{"compound": "CsK(H6TeO6)(SO4)", "space_group": "P21/c", "method": "hybrid DFT (HSE06)", "calculated band gap [eV]": 5.56}
{"compound": "RbMg2Zn2P3", "space_group": "No. 166", "method": "hybrid DFT (HSE06)", "calculated band gap [eV]": 0.91}
{"compound": "FeAuBr3Cl", "space_group": "No. 1", "method": "hybrid DFT (HSE06)", "calculated band gap [eV]": 2.02}
{"compound": "Sr3FeSb2O9", "space_group": "C2/m", "method": "hybrid DFT (HSE06)", "calculated band gap [eV]": 0.18}
{"compound": "Li2Fe3(P2O7)2", "space_group": "No. 14", "method": "hybrid DFT (HSE06)", "calculated band gap [eV]": 4.00}
{"compound": "Cu(BF4)F", "space_group": "No. 85", "method": "r2SCAN+U", "calculated band gap [eV]": 3.34}
{"compound": "PaZrN3", "space_group": "C2/m", "method": "hybrid DFT (HSE06)", "calculated band gap [eV]": 2.24}
{"compound": "RbBaNbS4", "space_group": "No. 11", "method": "hybrid DFT (HSE06)", "calculated band gap [eV]": 3.17}